Calculated properties

We ran DFT (PBEsol) on ordered CuBS0.5Se1.5 in P1 (remark: doubtful: it relaxed to a cell whose proportions differ from the given one's by over 8%) and found that its energy relative to the C2 ordering with 50% unlike pairs is 3.859 meV atom⁻¹ and its directionally averaged hole effective mass (harmonic mean) is 0.373 m_0.
We ran mBEEF on Au2ClF3 in C2 (C2 order with 38% unlike pairs) (remark: doubtful: it includes the strain energy of another functional's geometry) and found that its energy relative to the C2 ordering with 50% unlike pairs is -19.17 meV atom⁻¹.
When Hg2Ge2PAs3 in C2 (C2 order with 42% unlike pairs) is calculated with r2SCAN meta-GGA, the energy relative to the C2 ordering with 50% unlike pairs is 3.617 meV atom⁻¹.